| crystal | theory | remark | migration energy of the Cu interstitial or interstitialcy along [310] [eV] |
|---|---|---|---|
| Cu diffusion along the Σ5 (001) twist grain boundary in fcc Al | GGA-PBEsol | the same calculation in r2SCAN missed its lab check | 0.61 |